- tetragonal La2H5 (I41/amd): PBEsol average DOS within approximately ±0.4 eV of the Fermi level 0.191 states/eV per atom
- PdAgSn4 (P4/mmm), Pb substituting for Sn, 1 in 16: HSE06 (remark: doubtful) average DOS within approximately ±0.4 eV of the Fermi level 0.413 states/eV per atom
- tetragonal ZnAu2Pt (P4mm), point defect Al_{Zn}, 1 of 8 replaced: r²SCAN average DOS within approximately ±0.4 eV of the Fermi level 0.295 states/eV per atom
- rhombohedral Ga4Co3 (R-3m), point defect Fe_{Co} (11-fold site), 1 of 12 replaced: r²SCAN (remark: doubtful: the cells may be in different spin or electronic states, so their differences needn't come from the stated change) average DOS within approximately ±0.4 eV of the Fermi level 0.622 states/eV per atom